DFT results

formula & space group & case & theory & remark & result \\
\hline
Si dangling bond back-bonded to three N atoms near the interface of Si$_3$N$_4$ on the polar faces of GaN & - & 1.0 Å into amorphous Si$_3$N$_4$ from interface 2 (N face, (000$\bar{1}$), of GaN) & DFT-r2SCAN & one site in one model; shallow levels aren't counted & stable charge across the gap of GaN 1 e \\
IrO$_2$ & P4$_2$/mnm & fluorine trapped by the oxygen vacancy, 3 Ir and 1 O around the fluorine atom & RPBE on rescaled r2SCAN geometries & not checked against measurements & binding energy of interstitial F to the vacancy (positive if they attract, without zero-point energy) 5.04 eV; binding energy of interstitial F to the vacancy (positive if they attract, with zero-point energy from r2SCAN) 5.05 eV \\